formula  symmetry  functional  remark  computed bandgap energy [eV]
ordered Hg0.25Mg0.75Te  No. 38  DFT-PBEsol  -  0.9
Zn7Se6Te  No. 160  DFT (LDA)  -  0.2
CdHg3Zn2Te6  No. 156  DFT-r2SCAN  -  0.3
AgCr2BiCl8  No. 97  EV93  not the ground state  1.1